* B_Si–H complex near the SiO2/Si(001) interface (model 2), 0.6 Å into the a-SiO2 from interface 1: TASK (remark: one site in one model; shallow levels aren't counted) thermodynamically stable charge state across the entire band gap of Si 0.00 e